Calculated properties

Calculations on rhenium diffusion via vacancies in Ni₃Si (Pm3̄m) (substituting for Ni, as a complex with a vacant Ni site) with optB86b-vdW on r2SCAN geometries (remark: the same calculation in r2SCAN missed its lab check) yield an activation energy of diffusion at a fixed vacancy concentration of 0.89 eV.

With r2SCAN meta-GGA, we obtain for a palladium-on-magnesium substitution in periclase (MgO) (total spin moment of 1 μB in the +1 charge state and 2 μB in the 0 charge state) a mass-weighted displacement ΔQ between the charge states (+1/0) of 1.35 amu^½ Å and a largest displacement of an atom between the charge states (+1/0) of 0.14 Å.

With optB86b-vdW on r2SCAN geometries, we obtain for K migration by the vacancy mechanism in Ni2Al3 (P-3m1) (on Ni's site, paired with a vacancy of Ni) (remark: not checked against measurements; an upper bound; activation energies built on it missed their lab check) a migration barrier (within the (001) plane) of 3.06 eV, a upper bound on the migration barrier (in all three dimensions) of 3.72 eV and a top of the highest hop in which the guest moves (above the lowest guest-vacancy pair) of 2.55 eV.

With r2SCAN+rVV10, we obtain for the etch step (*N)(*O)2SiF + HF(g) + H2O(g) → (*N)(*O)SiF2 + *OH + H2O(g) (HF breaking the Si-O back bond, with H2O as the proton's relay) on amorphous Si₂N₂O with 1.7 × 10¹⁴ NH₂/cm², 3.4 × 10¹⁴ OH/cm² and 3.4 × 10¹⁴ NH/cm² (Si bound before reaction to one F (1.59 Å), two O (1.62 and 1.62 Å) and one N (1.70 Å), of which the 1.62 Å bond breaks, 1.18 nm² in-plane cell) (remark: its edge-sharing tetrahedra may be unusually reactive; one patch of a glass that a learned potential made; one site of one small amorphous model; the surface is metastable, as it has a lower form) a highest occupied level of the slab (after the step, with any gaseous product gone, relative to vacuum) of -5.76 eV, a lowest unoccupied level of the slab (after the step, with any gaseous product gone, relative to vacuum) of -1.33 eV and a change in the cell's outward dipole (after the step, with any gaseous product gone, from the surface before the step) of 0.14 e Å.

With PBEsol on HSE06 geometries, we obtain for a manganese-on-gallium substitution in monoclinic Ga₂O₃ (charge -1, spin 5/2, on the Ga site with 6 O at a mean 2.00 Å, about Cs symmetry, nucleus: Ga with 6 O at 1.89 to 2.10 Å, 3.05 Å from the atom with the most spin, mean of 2 alike) (remark: the isotropic part lacks core polarization) an isotropic ⁶⁹Ga hyperfine coupling a of 11.2 MHz and an axial ⁶⁹Ga hyperfine coupling b (A∥ = a + 2b) of 0.57 MHz.

With r2SCAN meta-GGA, we obtain for interstitial nitrogen in zincblende BN (charge 0, D2 but nearly D2d symmetry, local vibrational mode: the highest of 2, mainly a stretch of N-N) a share of the mode's kinetic energy (on the defect's N) of 0.49, a share of the mode's kinetic energy (on an N 1.27 Å from the defect's N) of 0.49 and an angle of the motion from a ⟨100⟩ direction (for the defect's N) of 0 degrees.

Calculations on an indium interstitial in Ta₅N₆ (P6₃/mcm) with PBEsol on r2SCAN geometries (remark: not checked against measurements; it pushes an atom of Ta off its site) yield a solution energy (against bulk In) of 4.77 eV.

With r2SCAN+rVV10, we obtain for the reaction O-Mn(EtCp)* + NH3 → O-Mn(NH2)* + EtCpH (co-reactant's ligand exchange; following O-H* + Mn(EtCp)2 → O-Mn(EtCp)* + EtCpH; the grafted Mn is bonded to one O and one OH of the surface) on α-cristobalite SiO2(101) with 4.9 single silanols per nm² (1.63 nm² cell) (remark: this method missed its lab check on barriers; a lower path may exist) an activation barrier (from the adsorbed state) of 1.35 eV and a transition-state energy (relative to the separated reactants) of 0.40 eV.

Calculations on La on Hf's site next to a vacancy of O in HfZrO4 (Pc) (polar orthorhombic phase, Hf and Zr in alternate (001) planes, charge 0, spin 1/2, on the O site with 2 Hf and 1 Zr at a mean 2.11 Å, about C1 symmetry, nucleus: Zr with 7 O at 2.04 to 2.27 Å, 3.53 Å from the atom with the most spin) with HSE06 hybrid DFT (remark: the isotropic part is numerically unsure by about 3 MHz; the isotropic part lacks core polarization) yield an isotropic ⁹¹Zr hyperfine coupling a of -14.3 MHz.

With r2SCAN meta-GGA, we obtain for Ni₂Si (Pnma) (structure type Co₂Si, b < a < c, shear plane (101), shear direction [010], all other σij = 0) a strain normal to the plane (at 19.2% shear strain) of 2.1 % and a strain normal to the plane (at 21% shear strain) of 2.0 %.

Calculations on a titanium-on-tantalum substitution in Ta₄N₅ (I4/m) with optB86b-vdW on r2SCAN geometries (remark: not checked against measurements) yield a solution energy (against bulk Ti and bulk Ta) of -1.34 eV.

Calculations on a phosphorus vacancy neighboring a magnesium-on-gallium substitution in cubic GaP (charge +1, spin 1/2, about C3v symmetry, nucleus: Ga with 4 P at 2.36 to 2.39 Å, 3.66 Å from the atom with the most spin, mean of 6 alike) with HSE06 hybrid DFT (remark: this charge is never the stable one; the isotropic part lacks core polarization) yield a principal ⁶⁹Ga hyperfine value (smallest in size) of 24.2 MHz, a principal ⁶⁹Ga hyperfine value (middle in size) of 24.7 MHz and a principal ⁶⁹Ga hyperfine value (largest in size) of 30.0 MHz.

Calculations on an O atom (neighbours Zn at 1.89 Å (which has 4 O), Zn at 1.94 Å (3 O), In at 2.05 Å (4 O); 2.42 Å from the defect) at an O vacancy holding one H (charge +1; as H on metal; the missing O was bonded to 2 In and 2 Zn; nearest metals Zn at 1.9 Å, Zn at 1.9 Å, In at 2.1 Å, In at 2.5 Å and Zn at 3.7 Å) in non-crystalline In–Ga–Zn oxide with [In]:[Ga]:[Zn] = 3:1:1 with HSE06 ΔSCF on r2SCAN geometries (remark: not checked against measurements; a learned potential made the glass; without the cell's charged background, about 0.2 eV higher per unit of positive charge) yield a core-level O 1s binding-energy shift (relative to its element's mean in the defect-free film) of -0.32 eV.

Calculations on an O atom (bonded to 1 In, 1 Ga and 2 Zn; 2.32 Å from the defect) at an O vacancy holding one H (charge -1; as H on metal; the missing O was bonded to 2 Ga and 2 Zn; nearest metals Zn at 1.3 Å, Ga at 1.9 Å, Ga at 2.4 Å, Zn at 2.5 Å and Zn at 2.9 Å) in non-crystalline In–Ga–Zn oxide with [In]:[Ga]:[Zn] = 1:1:4 with r2SCAN meta-GGA (remark: such values missed their lab check; a learned potential made the glass; metals trap two of the electrons, and in HSE06 such forms are almost never as stable as charge +1) yield a quadrupole coupling C_Q of ¹⁷O of -2.11 MHz and a field-gradient asymmetry η of 0.74.

Calculations on an O vacancy near the interface of amorphous SiO2 on monolayer MoS2 (4.5 Å into the amorphous SiO2 from interface 1, total charge 0, reaction: Si-Si + a free H atom → Si• + H-Si, or a bridge of H) with HISS (remark: one path at one site in one model; may include a change elsewhere in the stack; the start is hardly a minimum; not checked against measurements) yield a forward barrier of 0.01 eV and a reaction energy (final less initial state) of -0.83 eV.

With optB88-vdW//rev-vdW-DF2, we obtain for SiH₄* → SiH₃* + H*, Ni/Si-terminated NiSi(111), 1.9 Me-amd nm⁻² precoverage (1.54 nm² cell, Me-amd: N,N'-dimethylacetamidinate) (remark: the same calculation in rev-vdW-DF2 missed its lab check on clean surfaces' barriers; the layer rearranges into a higher form than its reference, and a lower one may exist; the search may have missed a lower arrangement of the layer) a reverse activation barrier from the separately adsorbed products of 1.44 eV.

Calculations on Mo on the Sc site at the Σ11 (113)[11̄0] symmetric tilt GB in L1_2 Al₃Sc (areal solute density 0.9 atoms/nm²) with GGA-PBEsol (remark: not checked against measurements) yield a segregation energy from the same sort of site in bulk Al3Sc (negative if bound) (most stable site) of -0.76 eV.

Calculations on an In atom (with a share of the trapped electrons; neighbours O at 2.20, 2.22, 2.23 and 2.25 Å; nearest metal In at 2.91 Å; 1.82 Å from the defect) at an O vacancy with one H 2.5 Å away (charge -1; as H on metal; the missing O was bonded to 2 In, 1 Ga and 1 Zn; the metals nearest to the vacant site are In at 1.8 Å, In at 1.9 Å, In at 2.7 Å, In at 3.3 Å and Ga at 3.6 Å) in non-crystalline In–Ga–Zn oxide with [In]:[Ga]:[Zn] = 5:1:3 with r2SCAN ΔSCF (remark: not checked against measurements; a learned potential made the glass; it may ionize in a larger cell; metals trap two of the electrons, and in HSE06 such forms are almost never as stable as charge +1; without the cell's charged background, about 0.2 eV higher per unit of positive charge) yield a core-level In 3d binding-energy shift (relative to its element's mean in the defect-free film) of -0.28 eV.

Calculations on [Ti(H₂O)₆]³⁺(aq) + NO₃⁻(aq) ⇌ [Ti(NO₃)(H₂O)₅]²⁺(aq) + H₂O (ligand, in any protonation state: nitrate) with ωB97M-V/C-PCM//B3LYP-D4 with no outer waters (remark: the same calculation in ωB97M-V/SMD missed its lab check) yield a log10 of the binding constant at 25 °C of 11.4.

Calculations on gaseous TeS2 (name: tellurium disulfide) with binary-encounter-Bethe (BEB) theory on G0W0 levels//ωB97X-D3(BJ) (remark: not checked against measurements) yield a total electron-impact ionization cross section at 10 eV of 0.275 Å², a total electron-impact ionization cross section at 12 eV of 1.52 Å², a total electron-impact ionization cross section at 15 eV of 4.03 Å², a total electron-impact ionization cross section at 20 eV of 7.35 Å², a total electron-impact ionization cross section at 30 eV of 11.2 Å² and a total electron-impact ionization cross section at 50 eV of 13.4 Å².

With rev-vdW-DF2//r2SCAN+rVV10, we obtain for the reaction O-H* + InMe3 → O-InMe2* + CH4 (first ligand exchange) on GaN(0001), with OH on three in four of the top Ga atoms and H2O on the rest (1.05 nm² cell) (remark: not checked against measurements; other bonds change too; the polar slab has an unscreened field) an adsorption energy before reaction (negative if bound) of -0.72 eV, a reaction energy (from the separated reactants to the separated products) of -1.87 eV, a reaction energy (from the separated reactants to the adsorbed products, before desorption) of -2.03 eV and a desorption energy of the gaseous product of 0.16 eV.

Calculations on the reaction O-La(C5H5)2* + H2O → O-La(C5H5)(OH)* + CpH (co-reactant's ligand exchange; following O-H* + LaCp3 → O-La(C5H5)2* + CpH; the grafted La is bonded to one O and two OH of the surface) on hydroxylated (0001) surface of hexagonal La₂O₃ with 10.0 OH groups per nm² (A = 1.20 nm² per surface cell) with r2SCAN+rVV10 (remark: the reference surface relaxed to a lower form; the surface rearranged as it relaxed) yield a Bader charge of the reacting La atom at the transition state of 2.06 e, a Bader charge of the reacting O atom at the transition state of -1.24 e and a Bader charge of the reacting H atom at the transition state of 0.40 e.

Calculations on an O atom (bonded to 4 In; 3.10 Å from the defect) at an O vacancy holding one H (charge -1; as H on metal; the missing O was bonded to 3 In; nearest metals In at 2.1 Å, In at 2.2 Å, In at 2.3 Å, Zn at 3.1 Å and Zn at 3.2 Å) in amorphous ternary oxide containing indium and zinc in a mole ratio of 1 to 1 with r2SCAN meta-GGA (remark: not checked against measurements; a learned potential made the glass; it may ionize in a larger cell; metals trap two of the electrons, and in HSE06 such forms are almost never as stable as charge +1; without the cell's charged background, about 0.2 eV higher per unit of positive charge; with the core hole its sign may differ) yield an initial-state O 1s binding-energy shift (relative to its element's mean in the defect-free film) of 0.02 eV and an initial-state O 1s binding-energy shift (relative to the same atom without the defect) of 0.04 eV.

With RPBE, we obtain for Al in place of Ti at the coincidence-lattice heterointerface of C54 TiSi₂(001) and N-terminated wurtzite AlN(0001̄) (solute coverage of one atom per 0.79 nm², surface unit cells matched 4:9, relative rotation 0.1°, 2.5% and 1.9% strain on AlN, a < b < c setting) (remark: not checked against measurements; an idealized interface, with no sites tried inside the AlN) a segregation energy from a substitutional site in bulk TiSi2 (negative if bound) (most stable site) of -1.99 eV.

Calculations on interstitial Mn in rock-salt PbSe (Fm-3m) (with the pure elements as reservoirs) with rev-vdW-DF2 with HSE06 band edges (remark: a lower state may be missing; not checked against measurements) yield a formation energy with Fermi level in mid gap of 0.78 eV and a most stable charge with Fermi level in mid gap of 2 e.

With r2SCAN meta-GGA, we obtain for nitrogen incorporated in place of oxygen in an amorphous Ga-Zn-O network (Ga-to-Zn ratio of 1 to 1) (O site, originally CN = 3 with r(O–Ga) = 1.86, 1.87 Å and r(O–Zn) = 1.93 Å) (remark: a learned potential made the glass; not checked against measurements, and a related check on crystals missed; the RPA puts such levels lower in energy; one site in one model) a transition level below conduction band (+1/-1) of 1.49 eV.

Calculations on a hafnium-on-silicon substitution neighboring a carbon-on-silicon substitution in beta-Si₃N₄ (charge -1, spin 1/2, about Cs symmetry, nucleus: Si with 4 N at 1.69 to 1.73 Å, 2.68 Å from the atom with the most spin) with DD-PBE0 on HSE06 geometries yield a net spin on the atom (in its Voronoi cell) of 0.026 electrons.

Calculations on a hydrogen interstitial neighboring an aluminum-on-silicon substitution in 4H-SiC (P6₃mc) (4H polytype, charge 0, on the Si site with 4 C at 1.88 to 1.89 Å, atom: C with 1 H at 1.10 Å and 3 Si at 1.88 to 1.89 Å, 1.1 Å from the defect) with r2SCAN meta-GGA yield a Bader charge of C (ground state) of -2.03 e and a change in the Bader charge of C (from the perfect crystal) of 0.70 e.

Calculations on a W atom (bonded to 6 F, and to 2 O of the surface) of intact adsorbed WF6 on hydroxylated monoclinic ZrO2(-111), with 4.5 bridging OH per nm² (coverage 0.75 per nm²) with HSE06 ΔSCF on r2SCAN+rVV10 geometries (remark: not checked against measurements; a bond of the surface opens; less sure, as electrons probably drifted into a level that the hole pulls down; less sure for a transition metal in a compound) yield a core-level W 4f7/2 binding-energy shift (relative to W bonded to 6 F in gaseous WF6) of -3.86 eV.

With r2SCAN with HSE06 band edges, we obtain for a gold-on-lithium substitution in ferroelectric LiNbO₃ (R3c) (remark: such peaks were too low in GaN) an emission peak if radiative (hole capture at charge +1) of 1.42 eV.

Calculations on the prereaction complex for the ligand exchange SiH₃N(CH₃)₂(g) + BBr₃(g) → SiH₂BrN(CH₃)₂(g) + BHBr₂(g) (spin multiplicity 1) with ωB97X-D3(BJ) yield a B-H distance (bond that the reaction forms) of 3.06 Å and a B-H Mayer bond order (bond that the reaction forms) of 0.00.

With PBE0-D3(BJ)/SMD//B3LYP-D4, we obtain for Si-N bond scission by aqueous HF in Si(NH₂)₂(OH)-NHSiH₃ (a model cluster for Si3N4) (1 M etchant, 2 more waters treated explicitly, associative channel) (remark: this method missed its lab check) a Gibbs energy of the reactant complex relative to the separated reactants (25 °C) of -10.0 kJ/mol, a Gibbs energy of the first transition state relative to the separated reactants (Si-O forms, 25 °C) of 15.8 kJ/mol, a Gibbs energy of the first intermediate relative to the separated reactants (adduct, 25 °C) of -1.4 kJ/mol, a Gibbs energy of the second intermediate relative to the separated reactants (adduct, 25 °C) of -13.3 kJ/mol, a Gibbs energy of the third intermediate relative to the separated reactants (adduct, 25 °C) of -37.4 kJ/mol and a Gibbs energy of the fourth transition state relative to the separated reactants (Si-F forms, 25 °C) of 5.4 kJ/mol.